r²SCAN gives an O atom (bonded to 1 In, 1 Ga and 1 Zn; 3.86 Å from the defect) at interstitial H (charge -1; as a hydroxyl; nearest metals Ga at 2.5 Å, In at 2.6 Å, In at 2.8 Å, In at 2.8 Å and In at 3.1 Å) in low-density non-crystalline InGaZnO4 (mass density 5.24 g/cm³) (remark: not checked against measurements; a learned potential made the glass; metals trap two of the electrons, and in HSE06 such forms are almost never as stable as charge +1; without the cell's charged background, about 0.2 eV higher per unit of positive charge; with the core hole its sign may differ) an O 1s binding energy shift in the initial-state approximation, relative to the O mean in the pristine film of -0.64 eV and a change in the atom's initial-state O 1s binding energy on introducing the defect of 0.10 eV.